Calculated properties

[r²SCAN] Sr2ScTeO6 (R-3): volume-specific absorption cross-section σ_abs/V of a small sphere in H₂O (400–700 nm) = 1.5 μm²/μm³, volume-specific absorption cross-section σ_abs/V of a small sphere in H₂O (700–1350 nm) = 3.3 μm²/μm³
[r²SCAN] Ca2Au3In (Fmmm): volume-specific absorption cross-section σ_abs/V of a small sphere in H₂O (400–700 nm) = 28 μm²/μm³, volume-specific absorption cross-section σ_abs/V of a small sphere in H₂O (700–1350 nm) = 10 μm²/μm³